Simulation summary

When tetragonal Au$_{4}$SrBaO$_{8}$ (space group #82) is calculated with PBE, the energy relative to the composition-weighted average of BaAu$_{2}$O$_{4}$ and SrAu$_{2}$O$_{4}$ in their I41/a forms is 4.563 meV/atom.